Simulation summary

AlZn₂CuS₄ (I4̄2m), temperature: 300, bands: hse06, carriers: holes, doping: 19
functional: perturbation theory (r²SCAN)
ion-clamped dielectric constant passed to AMSET: 5.7

pyrite-type MgTe2 (Pa-3)
functional: r²SCAN
ion-clamped dielectric constant passed to AMSET: 8.7
DP constant for holes: 1.4 eV
peak p-type ZT at 300 K with an assumed lattice thermal conductivity: 1.10
AMSET hole mobility along the second-best axis at 300 K: 53 cm²/Vs
Fröhlich scattering fraction for holes in the impurity-free crystal at 300 K: 94 %
AMSET electrical conductivity at 300 K for a hole concentration of 10¹⁹ cm⁻³: 83 S/cm

K2NiF4-type barium orthoplumbate, temperature: 300, carriers: electrons, doping: 19
functional: r²SCAN
ion-clamped dielectric constant passed to AMSET: 4.6
static relative permittivity supplied to AMSET: 26.6
effective energy of the polar optical phonons: 43 meV
longitudinal (P-wave) modulus fed into AMSET: 161 GPa

InNaS₂ (R3̄m), temperature: 300, bands: hse06, carriers: holes, doping: 19
functional: perturbation theory (r²SCAN)
ion-clamped dielectric constant passed to AMSET: 5.3

TaTiInO₆ (Pc)
functional: perturbation theory (r²SCAN)
ion-clamped dielectric constant passed to AMSET: 5.0

germanium diphosphide (GeP₂) (Pmc2₁), temperature: 300, bands: hse06, carriers: holes, doping: 19
functional: perturbation theory (r²SCAN)
ion-clamped dielectric constant passed to AMSET: 8.0

InK₂Sb₂ (Pnma), temperature: 300, carriers: electrons, doping: 19
functional: r²SCAN
ion-clamped dielectric constant passed to AMSET: 7.7

CdSr₂N₂ (I4/mmm), temperature: 300, bands: hse06, carriers: holes, doping: 19
functional: perturbation theory (r²SCAN)
ion-clamped dielectric constant passed to AMSET: 6.3

LiAsSeS (Cc)
functional: perturbation theory (r²SCAN)
ion-clamped dielectric constant passed to AMSET: 12.8

MgGa2Te4 (P-42m), temperature: 300, carriers: electrons, doping: 19
functional: r²SCAN
ion-clamped dielectric constant passed to AMSET: 7.9

AgLuTe₂ (P3m1), temperature: 300, bands: hse06, carriers: electrons, doping: 19
functional: perturbation theory (r²SCAN)
ion-clamped dielectric constant passed to AMSET: 8.7

zinc-blende CdS (F-43m)
functional: perturbation theory (r²SCAN)
ion-clamped dielectric constant passed to AMSET: 5.5

beryllium phosphorus nitride (BeP₂N₄) (Fd3̄m), temperature: 300, bands: hse06, carriers: electrons, doping: 19
functional: perturbation theory (r²SCAN)
ion-clamped dielectric constant passed to AMSET: 5.0

Li6MgO4 (R-3m), temperature: 300, bands: hse06, carriers: holes, doping: 19
functional: perturbation theory (r²SCAN)
ion-clamped dielectric constant passed to AMSET: 2.8

AgSrP (P6₃/mmc)
functional: perturbation theory (r²SCAN)
ion-clamped dielectric constant passed to AMSET: 11.0

Al₄Ga₂O₉ (C2/c), temperature: 300, bands: hse06, carriers: holes, doping: 19
functional: perturbation theory (r²SCAN)
ion-clamped dielectric constant passed to AMSET: 3.4

CuHoS₂ (P3m1), temperature: 300, carriers: holes, doping: 19
functional: perturbation theory (PBEsol)
ion-clamped dielectric constant passed to AMSET: 9.1

mullite-type Al₄Bi₂O₉, temperature: 300, bands: hse06, carriers: holes, doping: 19
functional: perturbation theory (r²SCAN)
ion-clamped dielectric constant passed to AMSET: 4.0

calcite-type indium borate, temperature: 300, carriers: electrons, doping: 19
functional: r²SCAN
ion-clamped dielectric constant passed to AMSET: 3.4
static relative permittivity supplied to AMSET: 9.4
effective energy of the polar optical phonons: 50 meV
longitudinal (P-wave) modulus fed into AMSET: 277 GPa

Nb₂NaKN₄ (I4̄), temperature: 300, bands: hse06, carriers: holes, doping: 19
functional: perturbation theory (r²SCAN)
ion-clamped dielectric constant passed to AMSET: 5.9

SnHgLi₂Te₄ (I4̄), temperature: 300, carriers: electrons, doping: 19
functional: r²SCAN
ion-clamped dielectric constant passed to AMSET: 7.5

CdMgBa₂Te₄ (Pmc2₁), temperature: 300, bands: hse06, carriers: electrons, doping: 19
functional: perturbation theory (r²SCAN)
ion-clamped dielectric constant passed to AMSET: 6.2

KSbS₂ (C2/c), temperature: 300, bands: hse06, carriers: holes, doping: 19
functional: perturbation theory (r²SCAN)
ion-clamped dielectric constant passed to AMSET: 5.1

RhCoLi₂S₄ (P2/m), temperature: 300, bands: hse06, carriers: holes, doping: 19
functional: perturbation theory (r²SCAN)
ion-clamped dielectric constant passed to AMSET: 11.7